Calculated properties

At the DFT (r2SCAN) level, Zn3Cu2Sc2 (C2/m, monoclinic) shows a Bader partial charge averaged over Sc sites of 1.52 e, a Bader partial charge averaged over Cu sites of -0.95 e and a Bader partial charge averaged over Zn sites of -0.38 e.
According to r2SCAN+rVV10, La4Te3 (I-43d, cubic) has a Bader partial charge averaged over La sites of 1.17 e and a Bader partial charge averaged over Te sites of -1.56 e.